missing O atom with H added, near the boundary of amorphous Al2O3 on amorphous InGa3Zn2O8, d_int = 2.0 Å (in a-Al2O3, from interface #1) | r2SCAN meta-GGA (remark: one site in one model; includes a wider rearrangement of the stack; an unsure charge correction; a lower structure may be missing; the passivant doesn't stay bonded at the defect; binding against interstitial H probably comes from the glass's unlike sites, not an attraction; not checked against measurements) | binding energy versus interstitial H 4.1 Å into amorphous Al2O3, positive if bound, EF at the center of the a-InGa3Zn2O8 band gap: 1.10 eV